formula; symmetry; system; theory; remark; cell volume per atom [Å^3/atom]
BeHg3S2Se2; Fmm2; +1% biaxial strain in the (001) plane; HSE06; -; 24
FeIrNi; I4mm; -; SevenNet-l3i5 (machine-learned potential); doubtful: it relaxed to a cell whose proportions differ from the given one's by over 8%; 12
Sr₂IrCd; Cm; +1.5% biaxial strain in the (001) plane; MACE-MPA-0 (machine-learned potential); -; 37
Mg₆ZnGa; I4/mmm; -; SevenNet-0 (machine-learned potential); -; 21
Ti2TaIr; P42/mmc; -; PBEsol; -; 16
PbZnSeTe; Cc; -; PET-OMAD-S (machine-learned potential); -; 28
VW₃CN₃; P3m1; -; HSE06; -; 10
GaAl₂As₂Sb; Imm2; +2.4% biaxial strain in the (010) plane; PET-OMAD-S (machine-learned potential); -; 26
GeSi₃; Pmma; +2% uniaxial strain along [100]; SevenNet-l3i5 (machine-learned potential); -; 21
MgSnO3; Amm2; -; PBEsol; -; 17
CdPbSn₂Te₄; P2/m; -; PBEsol; -; 31
GaAl3As3Sb; Cm; -1% biaxial strain in the (100) plane; GFN1-xTB (tight binding); -; 23